DFT results

r²SCAN gives a neutral B interstitial defect in AgMo7 (P4/mmm, #123) (32-atom cell, Ag-rich) an energy of formation of 0.9 eV.